Computed values

[PBEsol] In₃Al₂P₄Sb (Cm), (010)-oriented surface, thickness t = 6.2 Å: EA = 4.77 eV
[RPBE] beta-Si3N4 (P63/m), (0001) surface, 5.8 Å film (remark: doubtful: it includes the strain energy of another functional's geometry): specific surface energy = 2.44 J/m^2 [measured: Si3N4 (phase not stated): mean surface energy = 1.8 J/m² (clean powder)]
[PBEsol] intermetallic AgCuAl₂ (P-6m2), (11-20)-oriented surface, thickness t = 7.1 Å (remark: doubtful): DOS near EF (about ±0.2 eV) = 0.322 states/eV per atom
[vdW-DF2] AuCu3-type LaBi₃, (111)-oriented surface, thickness t = 8.7 Å: specific surface energy = 0.40 J/m^2